DFT results

With r²SCAN, we obtain for ZnO (space group P63mc) with 1.39% Si occupancy of the Zn sites (5.9×10²⁰ Si atoms per cm³) (periodic array of neutral dopants, at the undoped r2SCAN lattice, no spin-orbit coupling) (remark: not checked against measurements) a Fermi level above the conduction band edge (undoped host with as many electrons in rigid bands) of 1.216 eV and a density of states at the Fermi level (undoped host with as many electrons in rigid bands) of 2e+21 per eV per cm³.
With TASK on r2SCAN geometries, we obtain for Si-doped InAs (F-43m, 6.25% of In sites substituted, 1.1×10²¹ cm⁻³) (periodic array of neutral dopants, at the undoped r2SCAN+rVV10 lattice, no spin-orbit coupling) (remark: not checked against measurements; the sampled k-points may miss some valleys) a Fermi level above the conduction band edge (undoped host with as many electrons in jellium) of 1.399 eV.
Calculations on monoclinic Ga$_{2}$O$_{3}$ (β phase, C2/m) with a substitutional Ge density of 9.5×10²⁰/cm³ (2.5% of the Ga lattice sites) (periodic array of neutral dopants, site beside 4 O, at the undoped r2SCAN lattice, site symmetry m, no spin-orbit coupling) with r²SCAN (remark: not checked against measurements; another form is close in energy, and other methods may prefer it) yield a Fermi level above the conduction band edge (undoped host with as many electrons in rigid bands) of 1.043 eV and a density of states at the Fermi level (undoped host with as many electrons in rigid bands) of 1.7e+21 per eV per cm³.
Calculations on In$_{2}$O$_{3}$ (Ia-3) doped with titanium to 9.5×10²⁰ cm⁻³ (3.12% of the indium sites) (periodic array of neutral dopants, site beside 6 O, at the undoped r2SCAN lattice, site symmetry 2, no spin-orbit coupling) with TASK on r2SCAN geometries (remark: not checked against measurements; another form is close in energy, and other methods may prefer it) yield a Fermi level above the conduction band edge (undoped host with as many electrons in rigid bands) of 1.110 eV and a density of states at the Fermi level (undoped host with as many electrons in rigid bands) of 1.6e+21 per eV per cm³.
Calculations on GaN (space group P63mc) with 2.08% Si occupancy of the Ga sites (9.2×10²⁰ Si atoms per cm³) (periodic array of neutral dopants, at the undoped r2SCAN lattice, no spin-orbit coupling) with TASK on r2SCAN geometries (remark: not checked against measurements) yield a Fermi level above the conduction band edge (undoped host with as many electrons in jellium) of 1.161 eV.
Calculations on bulk GaAs (F-43m) in which 1.56% of the arsenic sites are occupied by selenium (impurity density 3.4×10²⁰ cm⁻³) (periodic array of neutral dopants, at the undoped r2SCAN lattice, no spin-orbit coupling) with r²SCAN (remark: not checked against measurements; the sampled k-points may miss some valleys) yield a Fermi level above the conduction band edge (undoped host with as many electrons in jellium) of 0.623 eV.
Calculations on InAs (F-43m) with Se on 3.12% of the As sites (5.6×10²⁰ cm⁻³) (periodic array of neutral dopants, at the undoped r2SCAN+rVV10 lattice, no spin-orbit coupling) with r²SCAN (remark: not checked against measurements; the sampled k-points may miss some valleys) yield a Fermi level above the conduction band edge (undoped host with as many electrons in jellium) of 1.312 eV.
With LAK on r2SCAN geometries, we obtain for SiGe (F-43m) with Sb on 1.56% of the Si sites (3.7×10²⁰ cm⁻³) (ordered alloy, periodic array of neutral dopants, at the undoped r2SCAN lattice, no spin-orbit coupling) (remark: not checked against measurements) a Fermi level above the conduction band edge (undoped host with as many electrons in jellium) of 0.145 eV.
With r²SCAN, we obtain for ZnO (P63mc) with F on 1.39% of the O sites (5.9×10²⁰ cm⁻³) (periodic array of neutral dopants, at the undoped r2SCAN lattice, no spin-orbit coupling) (remark: not checked against measurements) a Fermi level above the conduction band edge (undoped host with as many electrons in jellium) of 0.872 eV.
With HSE06 on r2SCAN geometries, we obtain for bulk SiGe (F-43m) in which 3.7% of the germanium sites are occupied by phosphorus (impurity density 8.7×10²⁰ cm⁻³) (ordered alloy, periodic array of neutral dopants, at the undoped r2SCAN lattice, no spin-orbit coupling) (remark: not checked against measurements) a Fermi level above the conduction band edge (undoped host with as many electrons in rigid bands) of 0.269 eV and a density of states at the Fermi level (undoped host with as many electrons in rigid bands) of 5.2e+21 per eV per cm³.
Calculations on As-doped Si$_{3}$Ge (P-4m2, 1.5×10²¹ cm⁻³, 4.17% of Si sites substituted) (ordered alloy, periodic array of neutral dopants, site beside 2 Si and 2 Ge, at the undoped r2SCAN lattice, site symmetry mm2, no spin-orbit coupling) with r²SCAN (remark: not checked against measurements; another form is close in energy, and other methods may prefer it; the sampled k-points may miss some valleys) yield a Fermi level above the conduction band edge (undoped host with as many electrons in jellium) of 0.534 eV.
With r²SCAN, we obtain for Bi-doped Si$_{3}$Ge (P-4m2, 1.5×10²¹ cm⁻³, 4.17% of Si sites substituted) (ordered alloy, periodic array of neutral dopants, site beside 2 Si and 2 Ge, at the undoped r2SCAN lattice, site symmetry mm2, no spin-orbit coupling) (remark: not checked against measurements; another form is close in energy, and other methods may prefer it) a Fermi level above the conduction band edge (undoped host with as many electrons in rigid bands) of 0.539 eV and a density of states at the Fermi level (undoped host with as many electrons in rigid bands) of 7e+21 per eV per cm³.
Calculations on Te-doped InAs (F-43m, 6.25% of As sites substituted, 1.1×10²¹ cm⁻³) (periodic array of neutral dopants, at the undoped r2SCAN+rVV10 lattice, no spin-orbit coupling) with TASK on r2SCAN geometries (remark: not checked against measurements; the sampled k-points may miss some valleys) yield a Fermi level above the conduction band edge (undoped host with as many electrons in jellium) of 1.399 eV.
With LAK on r2SCAN geometries, we obtain for bulk InAs (F-43m) in which 1.56% of the arsenic sites are occupied by tellurium (impurity density 2.8×10²⁰ cm⁻³) (periodic array of neutral dopants, at the undoped r2SCAN+rVV10 lattice, no spin-orbit coupling) (remark: not checked against measurements) a Fermi level above the conduction band edge (undoped host with as many electrons in rigid bands) of 1.073 eV and a density of states at the Fermi level (undoped host with as many electrons in rigid bands) of 1.8e+21 per eV per cm³.
Calculations on ZnO (P63mc) with Al on 2.08% of the Zn sites (8.8×10²⁰ cm⁻³) (periodic array of neutral dopants, at the undoped r2SCAN lattice, no spin-orbit coupling) with LAK on r2SCAN geometries (remark: not checked against measurements) yield a Fermi level above the conduction band edge (undoped host with as many electrons in rigid bands) of 1.024 eV and a density of states at the Fermi level (undoped host with as many electrons in rigid bands) of 1.7e+21 per eV per cm³.
With TASK on r2SCAN+rVV10 geometries, we obtain for Re-doped 2H-MoS$_{2}$ (P63/mmc, 12.5% of Mo sites substituted, 2.3×10²¹ cm⁻³) (bulk layered crystal, periodic array of neutral dopants, at the undoped r2SCAN+rVV10 lattice, no spin-orbit coupling) (remark: not checked against measurements; the sampled k-points may miss some valleys) a Fermi level above the conduction band edge (undoped host with as many electrons in jellium) of 0.138 eV.